DFT (r2SCAN) predicts that V₄InC₂P [P6̄m2] has a V/N of 12 Å3/atom.

DFT (r2SCAN) predicts that CaAsN [P2₁/m] has a stiffness matrix element C44 of 37.5 GPa, a stiffness matrix element C55 of 31.7 GPa, a stiffness matrix element C66 of 45.9 GPa, a stiffness matrix element C15 of 11.5 GPa, a stiffness matrix element C25 of 5.7 GPa and a stiffness matrix element C35 of 7.1 GPa.